Relaxed structures from a DFT study of a free-standing (010) film of 6 cation layers cut from polar orthorhombic (Pca21) ZrO2; polar axis c, 2×1 cell, bare, doped with 2 N for O and 1 O vacancy per 54 Å² cell

They can include metastable forms, forms that only their symmetry keeps from distorting, and reference structures, such as a clean host or a free molecule. Many lattices were held, and may come from another functional. Learned potentials proposed many of the starting structures, and made any amorphous part.

A film (2 N, 45 O and 24 Zr atoms), relaxed in r2SCAN+rVV10:
71
Lattice="10.1693 0 0 0 5.2732 0 0 0 29" pbc="T T F"
O 10.146 4.348 7.049
O 7.29 4.413 7.021
O 5.025 1.383 7.22
O 2.206 1.454 7.353
Zr 8.642 3.458 8.031
Zr 1.2 0.025 8.251
Zr 6.275 0.285 8.263
Zr 3.727 2.214 8.431
O 7.458 1.924 8.86
O 2.516 3.887 9.09
O 5.125 3.868 9.166
O 10.135 1.129 9.506
O 10.104 3.759 9.536
O 7.685 4.538 9.611
O 2.533 1.123 9.852
O 5.079 1.239 9.86
Zr 1.191 2.591 10.62
Zr 6.499 2.832 10.554
Zr 3.794 4.932 10.627
Zr 9.281 5.132 10.948
O 3.103 3.127 11.489
O 8.263 3.176 11.667
O 5.532 4.305 11.742
O 0.782 4.296 11.833
O 0.301 1.523 12.145
O 5.82 1.808 12.323
O 8.086 0.531 12.419
O 3.298 0.444 12.473
Zr 4.029 2.47 13.137
Zr 6.282 0.042 13.353
Zr 8.851 2.329 13.414
Zr 1.427 0.148 13.479
O 2.3 2.006 14.103
O 10.137 3.743 14.334
O 7.546 3.888 14.371
O 4.991 3.84 14.492
O 5.036 1.198 14.681
O 0.014 1.12 14.79
O 7.582 1.243 14.784
O 2.432 4.521 15.032
Zr 6.309 2.672 15.706
Zr 1.259 2.691 15.778
Zr 8.864 4.954 15.752
Zr 3.955 0.059 16.055
O 3.03 1.871 16.63
O 8.071 3.171 16.721
O 0.371 4.319 16.805
O 5.404 4.117 17.074
O 5.451 1.508 17.317
O 0.431 1.664 17.44
O 8.073 0.544 17.469
O 2.929 4.45 17.717
Zr 4.054 2.775 18.341
Zr 8.835 2.283 18.423
Zr 1.161 5.245 18.457
Zr 6.323 0.078 18.693
O 2.558 1.547 19.276
O 10.164 3.713 19.34
N 7.633 3.79 19.391
O 5.073 1.497 19.834
N 4.979 4.133 19.872
O 0.033 1.051 20.05
O 7.611 1.228 20.005
O 2.228 4.273 20.259
Zr 3.556 0.395 20.662
Zr 6.434 2.949 20.742
Zr 8.887 4.766 20.8
Zr 1.204 2.621 20.892
O 2.628 1.587 21.935
O 10.101 3.634 21.953
O 7.33 4.186 21.979

A film (2 N, 45 O and 24 Zr atoms), relaxed in r2SCAN+rVV10:
71
Lattice="10.1693 0 0 0 5.2732 0 0 0 28.9" pbc="T T F"
O 10.062 4.311 7.02
O 7.195 4.367 6.998
O 4.954 1.336 7.199
O 2.132 1.401 7.336
Zr 8.548 3.398 7.994
Zr 1.129 5.236 8.224
Zr 6.199 0.245 8.257
Zr 3.663 2.165 8.412
O 7.374 1.88 8.874
O 2.436 3.826 9.122
O 5.035 3.826 9.157
O 10.077 1.082 9.471
O 10.018 3.693 9.486
O 7.607 4.49 9.561
O 2.477 1.077 9.827
O 4.999 1.21 9.85
Zr 1.149 2.548 10.571
Zr 6.369 2.801 10.58
Zr 3.721 4.885 10.655
Zr 9.164 5.096 10.857
O 3.046 3.113 11.591
O 8.161 3.198 11.638
O 5.518 4.403 11.673
O 0.643 4.24 11.756
O 0.306 1.513 12.139
O 8.001 0.6 12.308
O 3.107 0.518 12.426
O 5.651 1.863 12.39
Zr 6.267 0.048 13.334
Zr 3.815 2.305 13.315
Zr 8.8 2.342 13.344
Zr 1.27 5.257 13.419
O 10.122 3.705 14.294
O 2.518 3.828 14.3
O 7.574 3.957 14.34
O 5.046 3.72 14.437
O 10.123 1.098 14.652
O 7.584 1.292 14.722
O 5.051 1.059 14.772
O 2.492 1.179 14.762
Zr 1.221 2.643 15.682
Zr 6.349 2.673 15.722
Zr 3.759 4.923 15.718
Zr 8.863 5.006 15.733
O 3.081 2.958 16.589
O 0.611 4.473 16.607
O 8.2 3.232 16.654
O 5.506 4.337 16.951
O 8.122 0.638 17.408
O 0.469 1.766 17.352
O 5.568 1.848 17.418
O 3.171 5.192 17.647
Zr 1.245 0.117 18.341
Zr 4.087 3.039 18.348
Zr 8.851 2.386 18.418
Zr 6.287 0.231 18.577
O 2.545 1.802 19.224
O 0.018 3.863 19.192
N 7.646 3.922 19.298
O 5.071 1.679 19.836
N 5.024 4.327 19.833
O 0.057 1.213 19.936
O 7.629 1.364 19.942
O 2.314 4.383 20.018
Zr 3.552 0.582 20.551
Zr 6.473 3.1 20.677
Zr 8.907 4.927 20.68
Zr 1.234 2.779 20.772
O 0.021 3.875 21.824
O 2.585 1.702 21.856
O 7.403 4.317 21.902

A film (2 N, 45 O and 24 Zr atoms), relaxed in r2SCAN+rVV10:
71
Lattice="10.1693 0 0 0 5.2732 0 0 0 29" pbc="T T F"
O 10.093 4.325 7.046
O 7.237 4.388 7.018
O 4.971 1.354 7.215
O 2.151 1.43 7.348
Zr 8.59 3.435 8.028
Zr 1.148 0.001 8.248
Zr 6.223 0.26 8.259
Zr 3.674 2.188 8.427
O 7.406 1.9 8.855
O 2.464 3.861 9.083
O 5.074 3.842 9.16
O 10.083 1.1 9.506
O 10.052 3.73 9.535
O 7.633 4.513 9.61
O 2.48 1.095 9.846
O 5.025 1.214 9.855
Zr 6.448 2.806 10.55
Zr 1.138 2.56 10.619
Zr 3.743 4.903 10.619
Zr 9.23 5.103 10.949
O 3.051 3.097 11.478
O 8.209 3.147 11.67
O 5.48 4.278 11.737
O 0.725 4.26 11.837
O 0.248 1.49 12.145
O 5.771 1.777 12.314
O 8.038 0.5 12.422
O 3.24 0.412 12.463
Zr 3.976 2.434 13.125
Zr 6.233 0.013 13.349
Zr 8.802 2.3 13.415
Zr 1.378 0.11 13.479
O 2.243 1.979 14.089
O 10.086 3.707 14.343
O 7.494 3.856 14.376
O 4.93 3.809 14.48
O 4.976 1.162 14.659
O 10.14 1.082 14.805
O 7.534 1.213 14.786
O 2.372 4.484 15.033
Zr 6.233 2.639 15.691
Zr 8.823 4.914 15.741
Zr 1.243 2.649 15.785
Zr 3.916 0.004 16.063
O 2.986 1.823 16.625
O 7.993 3.131 16.739
O 0.297 4.229 16.843
O 5.365 4.064 17.07
O 5.402 1.434 17.26
O 8.052 0.498 17.464
O 0.398 1.587 17.458
O 2.882 4.411 17.7
Zr 8.839 2.242 18.345
Zr 4.026 2.694 18.384
Zr 1.147 5.16 18.488
Zr 6.26 0.119 18.685
O 2.481 1.48 19.283
O 10.093 3.645 19.385
O 7.622 3.797 19.367
N 5.053 1.467 19.83
N 4.999 4.101 19.833
O 7.658 1.267 19.934
O 0.046 0.964 20.129
O 2.247 4.164 20.205
Zr 3.571 0.359 20.652
Zr 6.375 2.888 20.698
Zr 8.925 4.712 20.835
Zr 1.222 2.554 20.912
O 2.621 1.541 21.948
O 7.317 4.149 21.927
O 10.13 3.64 21.982

A film (2 N, 45 O and 24 Zr atoms), relaxed in r2SCAN+rVV10:
71
Lattice="10.1693 0 0 0 5.2732 0 0 0 29.1" pbc="T T F"
O 7.243 4.432 6.981
O 10.109 4.377 7.008
O 5.007 1.41 7.18
O 2.181 1.468 7.316
Zr 8.596 3.466 7.98
Zr 1.178 0.033 8.209
Zr 6.247 0.311 8.238
Zr 3.711 2.234 8.392
O 7.424 1.944 8.856
O 2.485 3.896 9.104
O 5.083 3.891 9.136
O 10.126 1.144 9.462
O 10.069 3.759 9.475
O 7.655 4.554 9.548
O 2.524 1.148 9.807
O 5.045 1.274 9.83
Zr 1.195 2.615 10.561
Zr 6.42 2.859 10.565
Zr 3.769 4.955 10.632
Zr 9.213 5.153 10.847
O 3.082 3.184 11.569
O 8.207 3.244 11.626
O 5.561 4.454 11.653
O 0.675 4.295 11.769
O 0.349 1.576 12.124
O 8.054 0.643 12.307
O 3.143 0.582 12.398
O 5.709 1.902 12.366
Zr 6.32 0.08 13.318
Zr 3.862 2.379 13.279
Zr 8.851 2.382 13.336
Zr 1.317 0.068 13.412
O 10.157 3.756 14.315
O 2.56 3.932 14.311
O 7.631 3.971 14.339
O 5.089 3.77 14.385
O 10.166 1.148 14.641
O 5.092 1.105 14.726
O 2.546 1.338 14.722
O 7.653 1.298 14.735
Zr 1.213 2.728 15.707
Zr 6.416 2.692 15.653
Zr 3.775 5.002 15.682
Zr 8.945 5.034 15.783
O 0.618 4.565 16.642
O 2.945 3.304 16.736
O 8.16 3.274 16.726
O 5.407 4.174 16.916
O 5.799 1.623 17.307
O 0.447 1.833 17.332
O 3.138 0.631 17.395
O 8.187 0.529 17.534
Zr 4.1 2.437 18.106
Zr 1.32 0.277 18.451
Zr 8.834 2.335 18.505
Zr 6.352 5.095 18.508
O 0.042 3.946 19.149
O 2.611 1.907 19.534
O 4.954 3.677 19.547
O 4.99 1.02 19.584
N 7.58 3.737 19.631
N 0.023 1.299 19.866
O 7.519 1.127 19.96
O 2.313 4.566 20.292
Zr 9.027 4.969 20.492
Zr 6.132 2.424 20.617
Zr 1.13 2.876 20.821
Zr 3.446 0.784 21.083
O 9.882 3.877 21.861
O 5.064 1.667 22.07
O 2.148 1.774 22.119

A film (2 N, 45 O and 24 Zr atoms), relaxed in r2SCAN+rVV10:
71
Lattice="10.1693 0 0 0 5.2732 0 0 0 29.1" pbc="T T F"
O 10.096 4.329 7.012
O 7.23 4.376 6.982
O 4.993 1.354 7.181
O 2.166 1.42 7.319
Zr 8.584 3.413 7.982
Zr 6.233 0.255 8.239
Zr 1.166 5.256 8.213
Zr 3.7 2.184 8.392
O 7.412 1.89 8.856
O 2.474 3.847 9.108
O 5.071 3.839 9.135
O 10.115 1.09 9.469
O 10.059 3.703 9.479
O 7.645 4.502 9.548
O 2.514 1.1 9.809
O 5.032 1.223 9.829
Zr 1.184 2.562 10.567
Zr 6.407 2.805 10.564
Zr 3.756 4.905 10.634
Zr 9.203 5.098 10.851
O 3.07 3.133 11.573
O 8.194 3.195 11.629
O 5.55 4.404 11.648
O 0.665 4.244 11.777
O 0.341 1.525 12.134
O 8.042 0.595 12.303
O 3.128 0.528 12.403
O 5.693 1.851 12.361
Zr 6.308 0.03 13.312
Zr 3.848 2.324 13.283
Zr 8.84 2.332 13.336
Zr 1.309 0.015 13.423
O 10.15 3.705 14.316
O 2.553 3.881 14.326
O 7.618 3.923 14.337
O 5.077 3.72 14.379
O 5.08 1.055 14.716
O 10.155 1.102 14.656
O 2.536 1.291 14.733
O 7.637 1.251 14.724
Zr 6.393 2.646 15.658
Zr 1.206 2.685 15.714
Zr 3.786 4.949 15.694
Zr 8.918 4.99 15.762
O 0.618 4.532 16.632
O 8.152 3.211 16.718
O 2.919 3.268 16.758
O 5.393 4.125 16.917
O 5.762 1.575 17.287
O 3.134 0.584 17.412
O 0.459 1.793 17.376
O 8.189 0.493 17.485
Zr 4.121 2.457 18.13
Zr 1.351 0.236 18.387
Zr 8.772 2.306 18.484
Zr 6.342 5.123 18.576
O 0.042 3.923 19.142
O 2.559 1.916 19.518
O 4.932 1.052 19.59
O 4.964 3.689 19.559
N 7.586 3.723 19.593
N 7.538 1.128 19.94
O 0.055 1.266 19.855
O 2.274 4.584 20.333
Zr 8.961 4.941 20.457
Zr 6.169 2.384 20.653
Zr 1.136 2.929 20.823
Zr 3.44 0.818 21.094
O 9.808 3.808 21.837
O 5.051 1.58 22.088
O 2.127 1.826 22.118

A film (2 N, 45 O and 24 Zr atoms), relaxed in r2SCAN+rVV10:
71
Lattice="10.1693 0 0 0 5.2732 0 0 0 29" pbc="T T F"
O 7.227 4.501 7.017
O 10.109 4.441 7.077
O 4.991 1.513 7.199
O 2.181 1.553 7.333
Zr 8.575 3.562 8.047
Zr 1.155 0.16 8.244
Zr 6.216 0.396 8.263
Zr 3.7 2.333 8.418
O 7.37 2.052 8.898
O 2.447 4.006 9.172
O 5.044 3.965 9.188
O 10.081 1.327 9.426
O 10.051 3.94 9.591
O 7.635 4.663 9.556
O 4.98 1.337 9.82
O 2.464 1.282 9.856
Zr 1.16 2.74 10.634
Zr 6.391 2.947 10.621
Zr 3.697 5.065 10.675
Zr 9.171 0.101 10.87
O 2.896 3.364 11.717
O 5.401 4.568 11.7
O 7.816 1.324 11.823
O 7.897 3.863 11.859
O 0.344 4.273 12.028
O 0.226 1.602 12.099
O 5.478 2.049 12.274
O 2.956 0.718 12.438
Zr 6.509 0.286 13.061
Zr 8.884 2.774 13.286
Zr 3.83 2.436 13.372
Zr 1.31 0.107 13.51
O 7.8 4.458 14.248
O 5.161 0.94 14.517
O 7.616 1.766 14.5
O 0.058 3.842 14.536
O 2.584 3.978 14.479
O 10.16 1.247 14.644
O 5.1 3.615 14.611
O 2.559 1.37 14.92
Zr 8.79 0.029 15.764
Zr 1.27 2.761 15.783
Zr 4.027 5.008 15.795
Zr 6.148 2.443 15.968
O 7.713 3.69 16.749
O 4.51 1.514 16.865
O 10.128 4.143 17.014
O 2.526 3.865 17.146
N 7.614 1.076 17.205
O 0.434 1.464 17.262
N 5.2 4.04 17.271
Zr 8.931 2.595 17.963
Zr 3.995 2.823 18.489
Zr 6.59 5.045 18.508
Zr 1.185 5.044 18.555
O 2.642 1.227 19.095
O 5.238 1.254 19.316
O 0.04 3.45 19.403
O 7.695 3.469 19.373
O 2.57 3.892 19.86
O 0.166 0.72 20.066
O 5.151 3.802 20.054
O 7.656 0.704 20.234
Zr 3.923 0.246 20.685
Zr 1.336 2.33 20.792
Zr 6.463 2.243 20.929
Zr 8.97 4.39 20.909
O 2.524 1.119 21.765
O 5.255 1.059 21.906
O 0.289 3.506 21.938
O 7.618 3.438 21.983

A film (2 N, 45 O and 24 Zr atoms), relaxed in r2SCAN+rVV10:
71
Lattice="10.1693 0 0 0 5.2732 0 0 0 28.9" pbc="T T F"
O 0.014 4.334 7.042
O 7.314 4.394 7.005
O 5.056 1.377 7.186
O 2.258 1.465 7.293
Zr 8.658 3.437 8.024
Zr 1.227 0.073 8.195
Zr 6.287 0.269 8.25
Zr 3.778 2.233 8.393
O 7.446 1.925 8.865
O 2.51 3.916 9.134
O 5.106 3.865 9.147
O 10.16 1.261 9.371
O 10.103 3.857 9.543
O 7.697 4.513 9.562
O 2.538 1.191 9.819
O 5.064 1.249 9.816
Zr 1.249 2.69 10.595
Zr 6.462 2.826 10.594
Zr 3.749 4.966 10.652
Zr 9.269 0.042 10.811
O 5.474 4.45 11.648
O 7.867 1.289 11.719
O 3.02 3.244 11.657
O 8.016 3.897 11.942
O 0.592 4.336 11.863
O 0.256 1.608 12.08
O 5.579 1.954 12.273
O 3.025 0.627 12.418
Zr 6.592 0.153 12.989
Zr 8.893 2.61 13.263
Zr 3.887 2.328 13.356
Zr 1.37 0.086 13.507
O 10.16 3.84 14.327
O 5.228 0.795 14.428
O 7.733 1.418 14.417
O 2.576 3.937 14.432
O 7.532 4.076 14.409
O 0.062 1.255 14.657
O 5.04 3.425 14.66
O 2.651 1.339 14.957
Zr 1.218 2.786 15.721
Zr 4.128 4.956 15.728
Zr 8.802 5.107 15.68
Zr 6.434 2.457 15.872
O 8.22 3.331 16.695
O 0.39 4.515 16.658
O 4.865 1.353 16.931
O 2.734 3.876 17.112
N 7.726 0.879 17.163
N 5.449 3.942 17.172
O 0.544 1.724 17.35
Zr 8.889 2.228 18.329
Zr 1.305 5.172 18.347
Zr 4.095 2.888 18.382
Zr 6.41 5.252 18.433
O 2.742 1.34 19.03
O 0.036 3.72 19.182
O 7.678 3.714 19.284
O 5.258 1.438 19.401
O 0.132 0.997 19.823
O 2.611 4.037 19.793
O 7.774 1.134 20.008
O 5.143 4.007 19.992
Zr 1.351 2.558 20.617
Zr 3.915 0.443 20.704
Zr 8.983 4.662 20.699
Zr 6.46 2.548 20.903
O 2.464 1.337 21.682
O 0.249 3.718 21.733
O 5.281 1.309 21.895
O 7.598 3.834 21.867

A film (2 N, 45 O and 24 Zr atoms), relaxed in r2SCAN+rVV10:
71
Lattice="10.1693 0 0 0 5.2732 0 0 0 28.9" pbc="T T F"
O 10.129 4.433 7.03
O 7.247 4.455 6.98
O 5.028 1.469 7.182
O 2.21 1.517 7.326
Zr 8.61 3.52 7.997
Zr 1.195 0.098 8.22
Zr 6.257 0.347 8.236
Zr 3.736 2.287 8.401
O 7.427 1.997 8.87
O 2.502 3.962 9.142
O 5.09 3.927 9.152
O 10.142 1.239 9.437
O 10.092 3.84 9.511
O 7.681 4.619 9.522
O 2.527 1.228 9.841
O 5.04 1.299 9.811
Zr 1.212 2.695 10.605
Zr 6.426 2.896 10.561
Zr 3.744 5.015 10.658
Zr 9.247 5.267 10.838
O 5.501 4.505 11.644
O 3.04 3.274 11.654
O 8.125 3.528 11.695
O 0.636 4.362 11.844
O 7.945 0.968 12.038
O 0.313 1.627 12.121
O 5.609 1.997 12.293
O 3.072 0.656 12.46
Zr 6.435 0.15 13.154
Zr 3.881 2.409 13.339
Zr 8.852 2.538 13.295
Zr 1.349 0.11 13.496
O 0.014 3.816 14.323
O 7.65 4.126 14.26
O 5.156 0.978 14.534
O 2.583 3.974 14.461
O 7.637 1.463 14.554
O 5.105 3.63 14.578
O 0.003 1.225 14.663
O 2.593 1.386 14.959
Zr 1.179 2.804 15.722
Zr 8.761 5.13 15.678
Zr 4.047 5.003 15.758
Zr 6.308 2.454 15.919
O 8.095 3.368 16.689
O 0.305 4.517 16.686
O 4.754 1.41 16.968
O 2.656 3.924 17.13
N 7.649 0.887 17.198
N 5.343 3.985 17.189
O 0.454 1.743 17.346
Zr 8.804 2.261 18.313
Zr 4.002 2.929 18.423
Zr 1.215 5.197 18.367
Zr 6.346 5.261 18.469
O 2.654 1.374 19.049
O 10.122 3.74 19.204
O 7.595 3.728 19.303
O 5.179 1.461 19.421
O 0.05 1.021 19.836
O 2.526 4.065 19.81
O 7.694 1.149 20.037
O 5.06 4.026 20.024
Zr 1.265 2.579 20.635
Zr 3.834 0.469 20.723
Zr 8.905 4.681 20.719
Zr 6.383 2.558 20.929
O 2.38 1.36 21.7
O 0.173 3.745 21.755
O 5.198 1.325 21.92
O 7.523 3.848 21.886

A film (2 N, 45 O and 24 Zr atoms), relaxed in r2SCAN+rVV10:
71
Lattice="10.1693 0 0 0 5.2732 0 0 0 28.9" pbc="T T F"
O 10.16 4.218 7.031
O 7.285 4.279 7.019
O 5.062 1.266 7.228
O 2.245 1.314 7.357
Zr 8.643 3.316 8.018
Zr 1.227 5.149 8.23
Zr 6.303 0.163 8.285
Zr 3.766 2.076 8.443
O 7.464 1.805 8.911
O 2.537 3.737 9.153
O 5.133 3.738 9.207
O 0.003 1.027 9.438
O 10.122 3.645 9.499
O 7.705 4.419 9.564
O 2.575 0.985 9.86
O 5.096 1.121 9.885
Zr 1.247 2.475 10.562
Zr 6.45 2.716 10.622
Zr 3.827 4.799 10.7
Zr 9.247 5.054 10.859
O 8.226 3.177 11.633
O 3.11 3.046 11.656
O 5.608 4.328 11.731
O 0.638 4.085 11.828
O 0.385 1.379 12.077
O 8.036 0.593 12.238
O 5.693 1.794 12.449
O 3.196 0.433 12.468
Zr 8.969 2.355 13.281
Zr 6.381 0 13.378
Zr 3.903 2.218 13.389
Zr 1.363 5.146 13.417
O 2.595 3.72 14.339
O 0.041 3.657 14.37
O 7.67 3.942 14.367
O 5.136 3.636 14.521
O 0.083 1.038 14.557
O 7.764 1.348 14.625
O 2.582 1.07 14.815
O 5.19 0.957 14.936
Zr 1.212 2.541 15.726
Zr 6.651 2.703 15.741
Zr 3.8 4.802 15.712
Zr 9.024 0.016 15.949
O 3.066 2.836 16.667
O 0.714 4.318 16.718
O 8.204 3.615 16.813
N 7.423 1.115 17.189
N 0.053 1.478 17.199
O 5.422 3.967 17.184
O 3.157 5.185 17.647
Zr 1.161 0.139 18.405
Zr 8.728 2.318 18.404
Zr 6.282 0.106 18.516
Zr 3.691 3.256 18.493
O 5.001 1.695 19.123
O 10.022 3.906 19.241
O 2.399 1.8 19.254
O 7.489 3.88 19.323
O 10.056 1.236 19.958
O 7.496 1.252 20
O 2.378 4.304 19.985
O 4.958 4.313 20.012
Zr 3.65 0.724 20.652
Zr 1.124 2.761 20.797
Zr 6.243 2.802 20.828
Zr 8.802 4.849 20.752
O 2.255 1.519 21.812
O 5.045 1.568 21.77
O 0.009 3.983 21.86
O 7.378 3.98 21.881

A film (2 N, 45 O and 24 Zr atoms), relaxed in r2SCAN+rVV10:
71
Lattice="10.1693 0 0 0 5.2732 0 0 0 29" pbc="T T F"
O 2.633 0.811 6.985
O 5.489 0.921 7.049
O 0.266 3.718 7.115
O 7.732 3.846 7.271
Zr 3.989 1.794 8.046
Zr 1.491 4.895 8.074
Zr 6.529 5.047 8.23
Zr 9.105 2.954 8.368
O 2.628 3.308 8.745
O 5.33 3.469 8.939
O 0.222 1.233 9.065
O 7.773 1.341 9.148
O 2.766 0.799 9.526
O 5.234 0.943 9.612
O 0.264 3.959 9.726
O 7.842 3.96 9.917
Zr 1.66 2.333 10.448
Zr 9.135 0.245 10.541
Zr 6.334 2.521 10.496
Zr 3.966 5.272 11.011
O 2.9 3.586 11.56
O 0.045 1.704 11.718
O 5.729 4.224 11.683
O 7.654 1.351 11.871
O 5.094 1.573 12.041
N 2.543 1.051 12.091
O 9.673 4.407 12.172
Zr 1.031 0.128 13.259
Zr 6.306 0.228 13.278
Zr 3.595 2.451 13.315
Zr 8.972 2.591 13.256
O 7.593 4.121 14.13
O 2.42 4.056 14.215
O 5.004 3.908 14.271
N 10.079 1.328 14.466
O 7.533 1.454 14.526
O 10.088 3.875 14.488
O 4.99 1.248 14.568
O 2.477 1.401 14.734
Zr 6.339 2.854 15.534
Zr 3.658 5.13 15.638
Zr 1.138 2.803 15.713
Zr 8.926 5.221 15.696
O 2.91 3.403 16.641
O 8.093 3.381 16.556
O 0.532 4.689 16.713
O 5.362 4.367 16.801
O 5.635 1.792 17.141
O 3.03 0.719 17.374
O 8.05 0.73 17.385
O 0.359 1.955 17.368
Zr 4.031 2.632 18.119
Zr 8.742 2.484 18.345
Zr 6.187 0.124 18.377
Zr 1.237 0.356 18.459
O 7.515 3.96 19.163
O 10.025 4.053 19.19
O 2.475 2.069 19.443
O 4.901 1.254 19.487
O 4.949 3.913 19.47
O 7.475 1.428 19.854
O 10.062 1.403 19.873
O 2.241 4.722 20.165
Zr 8.695 5.031 20.6
Zr 6.164 2.829 20.747
Zr 1.052 3.089 20.774
Zr 3.418 0.986 21.002
O 7.144 4.273 21.651
O 9.972 4.184 21.823
O 2.063 1.932 22.015
O 4.928 1.912 21.957

A film (2 N, 45 O and 24 Zr atoms), relaxed in r2SCAN+rVV10:
71
Lattice="10.1693 0 0 0 5.2732 0 0 0 29" pbc="T T F"
O 2.718 0.781 6.98
O 5.573 0.891 7.059
O 0.338 3.688 7.111
O 7.803 3.815 7.289
Zr 4.068 1.766 8.049
Zr 1.567 4.87 8.064
Zr 6.604 5.02 8.25
Zr 9.184 2.92 8.369
O 2.706 3.284 8.739
O 5.41 3.437 8.95
O 0.294 1.2 9.044
O 7.852 1.305 9.172
O 2.834 0.777 9.526
O 5.306 0.92 9.617
O 0.339 3.931 9.715
O 7.921 3.922 9.947
Zr 1.742 2.317 10.446
Zr 9.223 0.212 10.532
Zr 6.403 2.496 10.517
Zr 4.038 5.253 11.017
O 2.962 3.574 11.561
O 0.124 1.663 11.687
O 5.751 4.193 11.678
O 7.744 1.303 11.905
O 5.18 1.541 12.045
N 2.625 1.049 12.102
O 9.817 4.359 12.166
Zr 1.114 0.129 13.245
Zr 9.061 2.6 13.228
Zr 6.414 0.191 13.282
Zr 3.696 2.439 13.321
O 7.528 3.846 13.865
O 2.463 4.045 14.206
O 5.046 3.918 14.336
N 0.05 1.395 14.448
O 5.093 1.251 14.55
O 7.654 1.274 14.645
O 10.065 3.965 14.56
O 2.586 1.397 14.755
Zr 6.471 2.842 15.503
Zr 3.75 5.131 15.646
Zr 1.223 2.846 15.664
Zr 9.217 0.131 15.893
O 8.172 3.492 16.537
O 3.009 3.387 16.616
O 0.743 4.656 16.781
O 5.428 4.327 16.853
O 5.72 1.772 17.115
O 0.323 1.858 17.232
O 3.151 0.727 17.415
O 8.109 0.791 17.491
Zr 4.161 2.681 18.092
Zr 6.243 0.153 18.38
Zr 8.814 2.551 18.366
Zr 1.377 0.42 18.504
O 7.593 4.014 19.183
O 10.119 4.115 19.186
O 2.563 2.143 19.432
O 5.005 1.324 19.505
O 5.024 3.964 19.5
O 10.165 1.486 19.849
O 7.58 1.51 19.923
O 2.331 4.799 20.198
Zr 8.773 5.102 20.603
Zr 6.254 2.897 20.779
Zr 1.137 3.159 20.781
Zr 3.518 1.07 21.012
O 7.239 4.348 21.671
O 10.063 4.266 21.822
O 2.153 2.009 22.02
O 5.014 1.979 21.987

A film (2 N, 45 O and 24 Zr atoms), relaxed in r2SCAN+rVV10:
71
Lattice="10.1693 0 0 0 5.2732 0 0 0 29.1" pbc="T T F"
O 2.626 0.758 7.022
O 5.474 0.848 7.105
O 0.201 3.696 7.137
O 7.665 3.737 7.318
Zr 3.976 1.729 8.098
Zr 1.453 4.856 8.082
Zr 6.507 4.97 8.291
Zr 9.068 2.882 8.397
O 2.593 3.254 8.719
O 5.302 3.393 9.013
O 0.185 1.17 9.054
O 7.75 1.26 9.205
O 2.724 0.756 9.599
O 5.21 0.861 9.655
O 0.257 3.891 9.735
O 7.836 3.882 9.981
Zr 1.625 2.341 10.432
Zr 9.143 0.185 10.588
Zr 6.313 2.443 10.575
Zr 3.987 5.202 11.058
O 2.904 3.497 11.533
O 0.09 1.63 11.701
O 5.646 4.137 11.716
O 7.676 1.261 11.929
O 2.561 0.998 12.142
O 5.076 1.47 12.074
O 9.771 4.323 12.186
Zr 9.009 2.587 13.269
Zr 1.047 0.069 13.354
Zr 6.353 0.161 13.351
Zr 3.645 2.498 13.452
O 7.429 3.76 13.839
N 2.409 4.03 14.229
O 5.017 3.872 14.406
N 10.16 1.405 14.498
O 5.032 1.219 14.587
O 9.943 3.994 14.605
O 7.597 1.206 14.688
O 2.527 1.386 14.766
Zr 6.437 2.801 15.588
Zr 1.181 2.872 15.669
Zr 3.665 5.088 15.678
Zr 9.19 0.167 15.995
O 8.107 3.485 16.581
O 2.924 3.37 16.713
O 5.362 4.272 16.912
O 0.672 4.613 16.851
O 5.639 1.718 17.148
O 0.236 1.808 17.258
O 3.07 0.715 17.453
O 8.021 0.794 17.548
Zr 4.099 2.645 18.142
Zr 6.169 0.113 18.428
Zr 8.769 2.533 18.434
Zr 1.326 0.408 18.553
O 7.538 3.998 19.233
O 10.061 4.102 19.246
O 2.506 2.123 19.492
O 4.948 1.289 19.56
O 4.965 3.929 19.555
O 10.11 1.477 19.897
O 7.532 1.498 19.989
O 2.276 4.783 20.254
Zr 8.713 5.088 20.661
Zr 6.197 2.875 20.834
Zr 1.082 3.15 20.838
Zr 3.457 1.054 21.073
O 7.183 4.329 21.724
O 10.011 4.26 21.88
O 4.956 1.96 22.043
O 2.091 1.994 22.078
